First-principles data

Q: What does rev-vdW-DF2 give for the reaction Al(iPr-amd)I* → AlI* + iPr-amd* on Al/Ni-terminated NiAl(110) (iPr-amd: N,N'-diisopropylacetamidinate) (remark: this method puts whole depositions too far uphill; a bond is so stretched that an adsorbate may be little more than its pieces)?
A: The ΔEr (each adsorbed species calculated separately) is 0.73 eV.

Q: What does optB88-vdW//r2SCAN+rVV10 give for the reaction O-[C3H9Si]* + Hf(OtBu)4 → O-Hf(OtBu)3* + [C3H9Si]OtBu (Hf(OtBu)4 = tetrakis(tert-butoxo)hafnium) at a full inhibitor layer of (dimethylamino)trimethylsilane (bound by SiMe3(NMe2) + H* → SiC3H9* + C2H7N; 2.5 per nm²), less one molecule per cell, on a-HfO₂ (6.7 OH/nm²) (1.19 nm² cell) (remark: not checked against measurements; one patch of a glass that a learned potential made)?
A: The E(adsorbed products) − E(separated reactants) is -1.12 eV.

Q: What does rev-vdW-DF2 give for breakdown of CHCHO already adsorbed on molybdenum (111) into HCO* and CH* (remark: not checked against measurements)?
A: The ΔEr (each adsorbed species calculated separately) is 0.36 eV.

Task: estimate the r2SCAN+rVV10 result for the reaction N-H* + MoO2Cl2 → N-MoO2Cl* + HCl at a full inhibitor layer of 2,2,6,6-tetramethyl-3,5-heptanedione (enol) (bound by Hthd + NH2* → C11H19O2* + NH3; 1.7 per nm²) on a-Si₃N₄ surface bearing 4.3 NH₂ groups and 4.3 NH groups per nm² (1.16 nm² cell) (remark: not checked against measurements; its edge-sharing tetrahedra may be unusually reactive; one patch of a glass that a learned potential made; the slab has a lower form).
Answer: reaction energy from the separated reactants to the separated products 0.97 eV

Task: estimate the rev-vdW-DF2 result for the reaction CHNH2* → NH2* + CH* on N/Ti-terminated TiN(100) (remark: not checked against measurements).
Answer: ΔEr (each adsorbed species calculated separately) 0.28 eV

Q: What does RPBE//rev-vdW-DF2 give for the reaction TiCpCl3* + Al(CH3)2* → TiCpCl2* + Al(CH3)2Cl* on Al-terminated γ-TiAl(110) (remark: this method puts whole depositions too far uphill; may include the slab's own magnetism)?
A: The ΔEr (each adsorbed species calculated separately) is -0.70 eV.

Q: What does HSE06-D3(BJ)//r2SCAN+rVV10 give for the reaction [C6H4N3]* + Ru(tmm)(CO)3 → [C6H4N3]Ru(tmm)(CO)2* + CO (Ru(tmm)(CO)3 = tricarbonyl(trimethylenemethane)ruthenium) at a full inhibitor layer of benzotriazole (bound by benzotriazole + OH* → C6H4N3* + H2O; 2.1 per nm²), less one molecule per cell, on amorphous SiO2 with 4.1 OH per nm² (1.45 nm² cell) (remark: not checked against measurements; one patch of a glass that a learned potential made; the reference layer relaxed to a lower form; the slab has a lower form)?
A: The E(adsorbed products) − E(separated reactants) is 0.68 eV and the reaction energy from the separated reactants to the separated products is 0.85 eV.

Task: estimate the rev-vdW-DF2 result for the reaction Nb(CH3)2* → Nb(CH2)(CH3)* + H* on Si-terminated NbSi2(10-12) (remark: this method puts whole depositions too far uphill; a bond is so stretched that an adsorbate may be little more than its pieces).
Answer: ΔEr (each adsorbed species calculated separately) -0.23 eV